Calculated properties

DFT-PBEsol gives Mg₂Sc₂AlGaO₈ (Pm, No. 6) a m_e* of 0.45 m_e.

WC predicts that a slab model of the (001) surface of Ta₂NbSi₆ (~13 Å thick ({0001} of the parent hexagonal lattice), outermost Ta replaced by W) has a WF of 4.57 eV.

DFT-PBE predicts that a neutral zirconium vacancy defect (v_Zr) in ordered Zr₀.₅Ti₀.₅Si (Pmn2₁, No. 31) (32-atom supercell) has an electronic DOS in a window of about ±0.4 eV centered on the Fermi energy of 0.473 states/eV per atom.

DFT-PBE predicts that a (100) slab of VMoNi₄ (C2/m, No. 12) (4.2 Å slab) has an average nearest-neighbor distance of 2.454 angstrom, a slab thickness d between the centres of the outermost atoms of 1.995 angstrom and a shortest interatomic contact of 2.439 angstrom.

GFN1-xTB (tight binding) gives Ag2BrCl (P4/mmm) an excess enthalpy over a mechanical mixture of Fm-3m AgBr and Fm-3m AgCl of -3.246 meV per atom.

rev-vdW-DF2 gives tantalum incorporated on the molybdenum sublattice (Ta_Mo) in ordered W₀.₅Mo₀.₅Te₂ (P-3m1, No. 164) (1 of 6 replaced) a lattice constant a of 3.549 angstrom, a unit cell dimension c of 28.06 angstrom, a mean distance between the dopant and its 6 nearest neighbours of 2.776 angstrom and a volume change per atom of 0.356 %.

revPBE predicts that a 2D sheet of In₅GaSe₃Te₂S (remark: doubtful) has an E_vac − E_CBM of 3.76 eV.

DFT-PBEsol predicts that a (100) slab of ScAuGe (P4/nmm, No. 129) (7.1 Å slab) has an electronic DOS in a window of about ±0.2 eV centered on the Fermi energy of 0.716 states/eV per atom.